Computed values

Crystal & Symmetry & Case & Theory & Unit-cell edge length a [Å] & Cell parameter along the b axis [Å] & Cell length c [Å] & avg. dopant–NN distance (6 neighbors) [Å] & per-atom volume change ΔV/V$_0$ [%] \\
\hline
ReMo$_2$WS$_8$ & Pmm2 & bismuth on the molybdenum site (site 2 of 2), sublattice concentration 1/4 & PBE+D3(BJ) & 3.283 & 11.74 & 5.638 & 2.626 & 5.225 \\